Within RPBE on rescaled r2SCAN geometries, a free-standing 0.78 nm thick (10-10) film of TaSi2 [P6222] (11 atomic layers, both faces Si-terminated and cut 0.66 Å above the next Si layer, 300 K, current along [1-210]) (remark: not checked against measurements) is found to have a ballistic electrical conductance per unit width with a rigid -0.2 eV shift of the Fermi level of 4.08 G₀/nm, a ballistic electrical conductance per unit width with a rigid -0.1 eV shift of the Fermi level of 2.85 G₀/nm, a ballistic electrical conductance per unit width with a rigid +0.1 eV shift of the Fermi level of 2.83 G₀/nm and a ballistic electrical conductance per unit width with a rigid +0.2 eV shift of the Fermi level of 2.11 G₀/nm. Within PBEsol on rescaled r2SCAN geometries, a free-standing (100) slab, 0.22 nm thick, of TaC (tantalum(IV) carbide) [Fm-3m] (1 monolayer, 300 K, transport along [001]) (remark: not checked against measurements) is found to have a width-normalized ballistic conductance of 2.40 G₀/nm, a conductance per unit cross-section in the ballistic limit of 0.837 ×10¹⁵ S/m², a ballistic conductance per area normalized to the bulk value of 0.880, a σ/σ_bulk (same constant τ) of 0.384 and a ratio of majority-spin to total ballistic conductance of 76 %. Within r2SCAN, a free-standing (110) slab, 0.88 nm thick, of Os2Al3 [I4/mmm] (4-atomic-layer film with current flowing along [1-1-1] at 300 K) (remark: not checked against measurements) is found to have a width-normalized ballistic conductance of 5.93 G₀/nm, a conductance per unit cross-section in the ballistic limit of 0.523 ×10¹⁵ S/m², a ballistic conductance per area normalized to the bulk value of 1.74 and a σ/σ_bulk (same constant τ) of 1.27. A free-standing (0001) slab, 0.71 nm thick, of WC (tungsten monocarbide) [P-6m2] (conduction along [11-20] at 300 K, ordered array of 6.8 nitrogen adatoms per nm² on the upper face of 5 atomic layers ending in tungsten on both sides) was studied in PBEsol + non-self-consistent spin-orbit coupling on rescaled r2SCAN geometries (remark: not checked against measurements), where its width-normalized ballistic conductance equals 5.91 G₀/nm, its conductance per unit cross-section in the ballistic limit equals 0.648 ×10¹⁵ S/m², its ballistic conductance per area normalized to the bulk value equals 2.17, its σ/σ_bulk (same constant τ) equals 1.96 and its ballistic conductance normalized to the clean-film value in the same crystallographic direction equals 0.968. A free-standing (101) slab, 1.65 nm thick, of Pt2Si (diplatinum silicide) [I4/mmm] (15 atomic layers thick, terminated on each side by Pt 0.82 Å above the next Si plane before relaxation, current in the [010] direction at 300 K) was studied in PBEsol + non-self-consistent spin-orbit coupling on rescaled r2SCAN geometries (remark: not checked against measurements), where its ballistic electrical conductance per unit width with a rigid -0.2 eV shift of the Fermi level equals 9.19 G₀/nm, its ballistic electrical conductance per unit width with a rigid -0.1 eV shift of the Fermi level equals 9.49 G₀/nm, its ballistic electrical conductance per unit width with a rigid +0.1 eV shift of the Fermi level equals 9.24 G₀/nm and its ballistic electrical conductance per unit width with a rigid +0.2 eV shift of the Fermi level equals 9.27 G₀/nm. A free-standing 0.8 nm thick (10-10) film of Pt2Al3 [P-3m1] (7 atomic layers, both faces Al-terminated, 300 K, current along [0001]) was studied in r2SCAN (remark: not checked against measurements), where its ballistic electrical conductance per unit width with a rigid -0.2 eV shift of the Fermi level equals 2.47 G₀/nm, its ballistic electrical conductance per unit width with a rigid -0.1 eV shift of the Fermi level equals 2.40 G₀/nm, its ballistic electrical conductance per unit width with a rigid +0.1 eV shift of the Fermi level equals 2.29 G₀/nm and its ballistic electrical conductance per unit width with a rigid +0.2 eV shift of the Fermi level equals 2.61 G₀/nm. A free-standing (111) slab, 1.1 nm thick, of OsSi (osmium monosilicide) [Pm-3m] (13-atomic-layer slab, Si termination on both surfaces, 300 K, current ∥ [1-21]) was studied in PBEsol + non-self-consistent spin-orbit coupling on rescaled r2SCAN geometries (remark: not checked against measurements), where its ballistic electrical conductance per unit width with a rigid -0.2 eV shift of the Fermi level equals 8.93 G₀/nm, its ballistic electrical conductance per unit width with a rigid -0.1 eV shift of the Fermi level equals 9.16 G₀/nm, its ballistic electrical conductance per unit width with a rigid +0.1 eV shift of the Fermi level equals 6.36 G₀/nm and its ballistic electrical conductance per unit width with a rigid +0.2 eV shift of the Fermi level equals 5.69 G₀/nm. Within PBEsol + non-self-consistent spin-orbit coupling on rescaled r2SCAN geometries, a free-standing (101) slab, 1.22 nm thick, of Al3Zr (zirconium trialuminide) [I4/mmm] (D0_23 structure, 25-layer slab, both surfaces Al-terminated, cut plane 0.49 Å above the next Al layer, T = 300 K, current along [010]) (remark: not checked against measurements) is found to have a ballistic electrical conductance per unit width with a rigid -0.2 eV shift of the Fermi level of 6.85 G₀/nm, a ballistic electrical conductance per unit width with a rigid -0.1 eV shift of the Fermi level of 6.77 G₀/nm, a ballistic electrical conductance per unit width with a rigid +0.1 eV shift of the Fermi level of 5.22 G₀/nm and a ballistic electrical conductance per unit width with a rigid +0.2 eV shift of the Fermi level of 5.08 G₀/nm. A free-standing (110) slab, 1.01 nm thick, of Nb3Al (triniobium aluminide) [Pm-3n] (11 atomic layers thick, terminated on each side by Nb 0.92 Å above the next Al plane before relaxation, current in the [1-10] direction at 300 K) was studied in PBEsol on rescaled r2SCAN geometries (remark: not checked against measurements; functionals differ widely on its moments), where its ballistic electrical conductance per unit width with a rigid -0.2 eV shift of the Fermi level equals 9.53 G₀/nm, its ballistic electrical conductance per unit width with a rigid -0.1 eV shift of the Fermi level equals 9.17 G₀/nm, its ballistic electrical conductance per unit width with a rigid +0.1 eV shift of the Fermi level equals 6.80 G₀/nm and its ballistic electrical conductance per unit width with a rigid +0.2 eV shift of the Fermi level equals 4.24 G₀/nm. A free-standing (0001) slab, 2.2 nm thick, of NbSi2 (niobium disilicide) [P6_222] (10-atomic-layer film with current flowing along [11-20] at 300 K) was studied in r2SCAN (remark: not checked against measurements), where its ballistic electrical conductance per unit width with a rigid -0.2 eV shift of the Fermi level equals 10.5 G₀/nm, its ballistic electrical conductance per unit width with a rigid -0.1 eV shift of the Fermi level equals 10.9 G₀/nm, its ballistic electrical conductance per unit width with a rigid +0.1 eV shift of the Fermi level equals 9.90 G₀/nm and its ballistic electrical conductance per unit width with a rigid +0.2 eV shift of the Fermi level equals 9.43 G₀/nm. A free-standing (101) slab, 0.81 nm thick, of Al3Hf [I4/mmm] (D0_22, 9-layer slab, both surfaces Al-terminated, cleavage plane 0.90 Å above the next Al plane, T = 300 K, transport along [010]) was studied in r2SCAN (remark: not checked against measurements; partly reconstructed from the ideal cut), where its ballistic electrical conductance per unit width with a rigid -0.2 eV shift of the Fermi level equals 4.89 G₀/nm, its ballistic electrical conductance per unit width with a rigid -0.1 eV shift of the Fermi level equals 3.93 G₀/nm, its ballistic electrical conductance per unit width with a rigid +0.1 eV shift of the Fermi level equals 3.52 G₀/nm and its ballistic electrical conductance per unit width with a rigid +0.2 eV shift of the Fermi level equals 3.45 G₀/nm. Within RPBE on rescaled r2SCAN geometries, a free-standing (112) slab, 1.13 nm thick, of NbAs (niobium monoarsenide) [I4_1md] (asymmetric slab of 10 atomic layers, ordered N adlayer of 3.2 atoms/nm² on the Nb-terminated top surface, T = 300 K, transport along [11-1]) (remark: not checked against measurements; functionals differ widely on its moments) is found to have a ballistic electrical conductance per unit width with a rigid -0.2 eV shift of the Fermi level of 2.05 G₀/nm, a ballistic electrical conductance per unit width with a rigid -0.1 eV shift of the Fermi level of 2.26 G₀/nm, a ballistic electrical conductance per unit width with a rigid +0.1 eV shift of the Fermi level of 2.95 G₀/nm and a ballistic electrical conductance per unit width with a rigid +0.2 eV shift of the Fermi level of 2.86 G₀/nm. A free-standing (10-10) slab, 0.78 nm thick, of Cu2Al3 [P-3m1] (7-atomic-layer slab, Al termination on both surfaces, 300 K, current ∥ [0001]) was studied in PBEsol on rescaled r2SCAN geometries (remark: not checked against measurements), where its width-normalized ballistic conductance equals 5.24 G₀/nm, its conductance per unit cross-section in the ballistic limit equals 0.520 ×10¹⁵ S/m², its ballistic conductance per area normalized to the bulk value equals 0.909 and its σ/σ_bulk (same constant τ) equals 0.635. A free-standing 0.67 nm thick (10-11) film of Ti [P63/mmc] (6 atomic layers, both faces Ti-terminated and cut 0.37 Å above the next layer, 300 K, current along [11-2-3]) was studied in PBEsol on rescaled r2SCAN geometries (remark: not checked against measurements; functionals differ widely on its moments), where its ballistic electrical conductance per unit width with a rigid -0.2 eV shift of the Fermi level equals 3.71 G₀/nm, its ballistic electrical conductance per unit width with a rigid -0.1 eV shift of the Fermi level equals 2.88 G₀/nm, its ballistic electrical conductance per unit width with a rigid +0.1 eV shift of the Fermi level equals 3.50 G₀/nm and its ballistic electrical conductance per unit width with a rigid +0.2 eV shift of the Fermi level equals 3.52 G₀/nm. Within PBEsol on rescaled r2SCAN geometries, a free-standing (0001) slab, 1.3 nm thick, of TaN (tantalum(III) nitride) [P-6m2] (conduction along [1-100] at 300 K, ordered array of 6.7 oxygen adatoms per nm² on the upper face of 9 atomic layers ending in tantalum on both sides) (remark: not checked against measurements; a slightly lower magnetic state may exist) is found to have a width-normalized ballistic conductance of 7.64 G₀/nm, a conductance per unit cross-section in the ballistic limit of 0.458 ×10¹⁵ S/m², a ballistic conductance per area normalized to the bulk value of 9.87 and a σ/σ_bulk (same constant τ) of 9.28. A free-standing (100) slab, 1.21 nm thick, of Ni (nickel) [Fm-3m] (7-atomic-layer film with current flowing along [001] at 300 K) was studied in PBEsol (remark: not checked against measurements), where its ballistic electrical conductance per unit width with a rigid -0.2 eV shift of the Fermi level equals 25.7 G₀/nm, its ballistic electrical conductance per unit width with a rigid -0.1 eV shift of the Fermi level equals 26.0 G₀/nm, its ballistic electrical conductance per unit width with a rigid +0.1 eV shift of the Fermi level equals 24.4 G₀/nm and its ballistic electrical conductance per unit width with a rigid +0.2 eV shift of the Fermi level equals 21.9 G₀/nm. Within r2SCAN, a free-standing (110) slab, 4.01 nm thick, of RuAl (ruthenium monoaluminide) [Pm-3m] (19-atomic-layer film with current flowing along [001] at 300 K) (remark: not checked against measurements; a slightly lower magnetic state may exist) is found to have a ballistic electrical conductance per unit width with a rigid -0.2 eV shift of the Fermi level of 65.9 G₀/nm, a ballistic electrical conductance per unit width with a rigid -0.1 eV shift of the Fermi level of 64.5 G₀/nm, a ballistic electrical conductance per unit width with a rigid +0.1 eV shift of the Fermi level of 58.4 G₀/nm and a ballistic electrical conductance per unit width with a rigid +0.2 eV shift of the Fermi level of 50.9 G₀/nm. A free-standing 0.57 nm thick (001) film of TaP [I41md] (4 atomic layers, unlike faces with the top one Ta-terminated, with 9 F atoms/nm² adsorbed in an ordered layer on the top face, 300 K, current along the more conductive in-plane <100> axis) was studied in RPBE on rescaled r2SCAN geometries (remark: not checked against measurements), where its ballistic electrical conductance per unit width with a rigid -0.2 eV shift of the Fermi level equals 6.10 G₀/nm, its ballistic electrical conductance per unit width with a rigid -0.1 eV shift of the Fermi level equals 5.56 G₀/nm, its ballistic electrical conductance per unit width with a rigid +0.1 eV shift of the Fermi level equals 5.87 G₀/nm and its ballistic electrical conductance per unit width with a rigid +0.2 eV shift of the Fermi level equals 4.85 G₀/nm. Within PBEsol on rescaled r2SCAN geometries, a free-standing 0.73 nm thick (100) film of PtAl [P213] (6 atomic layers, both faces Al/Pt-terminated and cut 0.92 Å above the next Al/Pt layer, with 4.2 O atoms/nm² adsorbed in an ordered layer on the top face, 300 K, current along the less conductive in-plane <100> axis) (remark: not checked against measurements) is found to have a ballistic electrical conductance per unit width with a rigid -0.2 eV shift of the Fermi level of 3.39 G₀/nm, a ballistic electrical conductance per unit width with a rigid -0.1 eV shift of the Fermi level of 3.00 G₀/nm, a ballistic electrical conductance per unit width with a rigid +0.1 eV shift of the Fermi level of 2.36 G₀/nm and a ballistic electrical conductance per unit width with a rigid +0.2 eV shift of the Fermi level of 1.97 G₀/nm. A free-standing (111) slab, 0.69 nm thick, of AuAl2 (gold dialuminide) [Fm-3m] (6 atomic layers thick, terminated on each side by Al 0.87 Å above the next Au plane before relaxation, current in the [1-21] direction at 300 K) was studied in RPBE on rescaled r2SCAN geometries (remark: not checked against measurements), where its width-normalized ballistic conductance equals 6.93 G₀/nm, its conductance per unit cross-section in the ballistic limit equals 0.763 ×10¹⁵ S/m², its ballistic conductance per area normalized to the bulk value equals 1.05 and its σ/σ_bulk (same constant τ) equals 0.725. Within RPBE on rescaled r2SCAN geometries, a free-standing (0001) slab, 1.11 nm thick, of MoP (molybdenum monophosphide) [P-6m2] (conduction along [1-100] at 300 K, ordered array of 5.5 chlorine adatoms per nm² on the upper face of 7 atomic layers ending in molybdenum on both sides) (remark: not checked against measurements; the adsorbed atoms are so close that they probably repel and overlap) is found to have a ballistic electrical conductance per unit width with a rigid -0.2 eV shift of the Fermi level of 10.2 G₀/nm, a ballistic electrical conductance per unit width with a rigid -0.1 eV shift of the Fermi level of 10.3 G₀/nm, a ballistic electrical conductance per unit width with a rigid +0.1 eV shift of the Fermi level of 8.36 G₀/nm and a ballistic electrical conductance per unit width with a rigid +0.2 eV shift of the Fermi level of 8.41 G₀/nm. A free-standing (111) slab, 1.82 nm thick, of Nb (columbium) [Im-3m] (19-atomic-layer film with current flowing along [10-1] at 300 K) was studied in RPBE on rescaled r2SCAN geometries (remark: not checked against measurements; functionals differ widely on its moments), where its width-normalized ballistic conductance equals 15.1 G₀/nm, its conductance per unit cross-section in the ballistic limit equals 0.640 ×10¹⁵ S/m², its ballistic conductance per area normalized to the bulk value equals 0.349 and its σ/σ_bulk (same constant τ) equals 0.152. Within RPBE on rescaled PBEsol geometries, a free-standing (0001) slab, 0.79 nm thick, of Co (cobalt metal) [P6_3/mmc] (4 atomic planes, ordered array of 9.6 O adatoms per nm² on the upper surface, at 300 K, current flow in the [1-100] direction) (remark: not checked against measurements) is found to have a ballistic electrical conductance per unit width with a rigid -0.2 eV shift of the Fermi level of 9.44 G₀/nm, a ballistic electrical conductance per unit width with a rigid -0.1 eV shift of the Fermi level of 9.11 G₀/nm, a ballistic electrical conductance per unit width with a rigid +0.1 eV shift of the Fermi level of 9.51 G₀/nm and a ballistic electrical conductance per unit width with a rigid +0.2 eV shift of the Fermi level of 10.0 G₀/nm. Within RPBE on rescaled r2SCAN geometries, a free-standing (100) slab, 3.15 nm thick, of PtAl2 (platinum dialuminide) [Fm-3m] (21-atomic-layer slab, Al termination on both surfaces, 300 K, current ∥ [001]) (remark: not checked against measurements) is found to have a width-normalized ballistic conductance of 31.3 G₀/nm, a conductance per unit cross-section in the ballistic limit of 0.762 ×10¹⁵ S/m², a ballistic conductance per area normalized to the bulk value of 0.848 and a σ/σ_bulk (same constant τ) of 0.756.